DFT results

crystal  symmetry  case  functional  remark  result
CaLaAsS  R3m  -  AM05  -  V/N 26.3 Å^3/atom
InSiTe$_3$  P$\bar{3}$1m  -2.4% uniaxial strain along [1-100], other dimensions held  HSE06+D3  without LO-TO splitting  highest phonon wavenumber at q = 0 (without LO–TO splitting) 502 cm^-1
Cu$_2$As  Fm$\bar{3}$m  on the lattice of Rh2As  SCAN  -  calculated energy band gap 0.00 eV
PoAlGaSe$_4$  I$\bar{4}$  -  PBEsol  -  bulk elastic modulus 22 GPa